We ran PBEsol on rescaled RPBE geometries on interstitial helium (Heᵢ) diffusion in Co in Fm3̄m, cubic (ferromagnetic) (remark: not checked against measurements) and found that its 3D migration energy barrier Em without zero-point correction is 0.18 eV and its 3D diffusion barrier with RPBE zero-point correction is 0.14 eV. When B migration by the interstitial mechanism in TaN in P-62m (at rest B takes a site of N and pushes that atom out) is calculated with PBEsol on rescaled r2SCAN geometries (remark: not checked against measurements), the 3D migration energy barrier Em without zero-point correction is 3.25 eV and the energy barrier to diffusion in 3D with zero-point vibrational energy from r2SCAN is 3.27 eV. We ran RPBE on rescaled r2SCAN geometries on H migration by the interstitial mechanism in HfB2 in P6/mmm (remark: not checked against measurements) and found that its 3D migration energy barrier Em without zero-point correction is 1.23 eV and its energy barrier to diffusion in 3D with zero-point vibrational energy from r2SCAN is 1.21 eV. We ran PBEsol on rescaled r2SCAN geometries on interstitial chlorine (Clᵢ) diffusion in RhSi in Pnma, orthorhombic (at rest Cl takes a site of Si and pushes that atom out) (remark: not checked against measurements; the small cell strains the saddle, raising its energy; the barrier for three-dimensional diffusion is at rougher settings; one hop wasn't confirmed by a DFT saddle, so a barrier may be higher) and found that its 3D migration energy barrier Em without zero-point correction is 1.61 eV and its energy barrier to diffusion in 3D with zero-point vibrational energy from r2SCAN is 1.60 eV. We ran RPBE on rescaled r2SCAN geometries on He migration by the interstitial mechanism in ZrSi2 in Cmcm (remark: not checked against measurements; reaching this path from the most stable site may cost more) and found that its 3D migration energy barrier Em without zero-point correction is 1.88 eV and its energy barrier to diffusion in 3D with zero-point vibrational energy from r2SCAN is 1.85 eV. When He migration by the interstitial mechanism in Ni3Si in Pm-3m is calculated with r2SCAN+rVV10 on rescaled r2SCAN geometries (remark: not checked against measurements), the 3D migration energy barrier Em without zero-point correction is 0.48 eV and the energy barrier to diffusion in 3D with zero-point vibrational energy from r2SCAN is 0.45 eV. We ran r2SCAN+rVV10 on rescaled r2SCAN geometries on F migration by the interstitial mechanism in NbC in Fm-3m (at rest F takes a site of C and pushes that atom out) (remark: not checked against measurements) and found that its 3D migration energy barrier Em without zero-point correction is 2.07 eV and its energy barrier to diffusion in 3D with zero-point vibrational energy from r2SCAN is 2.09 eV. We ran PBEsol on rescaled r2SCAN geometries on interstitial argon (Arᵢ) diffusion in Ir in Fm3̄m, cubic (remark: not checked against measurements; the small cell strains the interstitial, raising its energy; the small cell strains the saddle, raising its energy) and found that its 3D migration energy barrier Em without zero-point correction is 0.98 eV and its energy barrier to diffusion in 3D with zero-point vibrational energy from r2SCAN is 0.95 eV. We ran PBEsol on rescaled r2SCAN geometries on interstitial iodine (Iᵢ) diffusion in IrSi in Pnma, orthorhombic (at rest I takes a site of Si and pushes that atom out) (remark: not checked against measurements; the lowest interstitial has a host atom off its site, which may take a high barrier to reach; the small cell strains the interstitial, raising its energy; the small cell strains the saddle, raising its energy; a lower path may have been missed; reaching this path from the most stable site may cost more) and found that its 3D migration energy barrier Em without zero-point correction is 2.74 eV and its energy barrier to diffusion in 3D with zero-point vibrational energy from r2SCAN is 2.73 eV. We ran PBEsol on rescaled r2SCAN geometries on interstitial helium (Heᵢ) diffusion in TiAlN₂ in I4₁/amd, tetragonal (remark: not checked against measurements) and found that its 3D migration energy barrier Em without zero-point correction is 0.46 eV and its energy barrier to diffusion in 3D with zero-point vibrational energy from r2SCAN is 0.43 eV. We ran r2SCAN+rVV10 on rescaled r2SCAN geometries on Br migration by the interstitial mechanism in MoN in Pnma (at rest Br takes a site of N and pushes that atom out) (remark: not checked against measurements; the small cell strains the interstitial, raising its energy; the small cell strains the saddle, raising its energy; one hop wasn't confirmed by a DFT saddle, so a barrier may be higher; a lower path may have been missed) and found that its 3D migration energy barrier Em without zero-point correction is 5.06 eV and its energy barrier to diffusion in 3D with zero-point vibrational energy from r2SCAN is 5.05 eV. We ran PBEsol on rescaled r2SCAN geometries on S migration by the interstitial mechanism in Ru in P63/mmc (remark: not checked against measurements; the small cell strains the interstitial, raising its energy; the small cell strains the saddle, raising its energy) and found that its 3D migration energy barrier Em without zero-point correction is 1.11 eV and its energy barrier to diffusion in 3D with zero-point vibrational energy from r2SCAN is 1.10 eV.